{"compound": "bare Si(100) in the p(2×2) buckled-dimer reconstruction", "system": "N atom (bonded to 2 N) of intact adsorbed benzotriazole, θ = 0.85 nm⁻²", "method": "r2SCAN ΔSCF on r2SCAN+rVV10 geometries", "remark": "not checked against measurements", "initial-state part of the N 1s shift (relative to N bonded to 2 N in gaseous benzotriazole) [eV]": 1.87}
{"compound": "O-terminated TiN(111) (1 ML of O on the sites of the next N layer, with H on one third of the O atoms)", "system": "N atom (in C6H19N2Si, which has no bond to the surface; bonded to 2 C and Si) of reacted SiMe2(NMe2)2 (turned into C6H19N2Si (with H from the slab, with no bond to the surface)), θ = 1.08 nm⁻²", "method": "r2SCAN ΔSCF on r2SCAN+rVV10 geometries", "remark": "not checked against measurements; an idealized termination; other products may be lower", "initial-state part of the N 1s shift (relative to N bonded to 2 C and Si in gaseous SiMe2(NMe2)2, after adding the adsorbate-free surface's work function) [eV]": 1.78}
{"compound": "Ru(0001), with a quarter layer of O in hcp hollows (2×2)", "system": "N atom (in C6H18HfN3; bonded to 2 C and Hf; one of 2 alike) of the adsorbed product of the step Hf(NMe2)4 → Hf(NMe2)3* + NMe2*, coverage 0.99 per nm²", "method": "r2SCAN ΔSCF on r2SCAN+rVV10 geometries", "remark": "not checked against measurements; the product may have lower forms", "initial-state contribution to the N 1s core-level shift relative to N bonded to 2 C and Hf in gas-phase Hf(NMe2)4, with the work function of the adsorbate-free surface added [eV]": 1.60}